r2SCAN gives the (110) surface of Cs2ThH2S4 (P-1) (9.8 Å film) a surface formation energy of 0.35 J m⁻².